According to r²SCAN+rVV10, the reaction O-Ta(NMe2)4* + N2H4 → O-Ta(NMe2)3(NHNH2)* + HNMe2 (co-reactant's ligand exchange; following O-H* + Ta(NMe2)5 → O-Ta(NMe2)4* + HNMe2; the grafted Ta is bonded to one O of the surface) on α-cristobalite SiO2(101) with 4.9 single silanols per nm² (1.63 nm² cell) (remark: this method missed its lab check on barriers; a barrierless path may exist; a higher saddle may lie on the way; the saddle covers only a later part of the step) has a ΔE‡ from the start of the reaction path of 0.01 eV, a ΔE_TS (vs. separated reactants) of -1.23 eV and an overall energy barrier including desorption (largest rise from any state to a subsequent one) of 1.09 eV.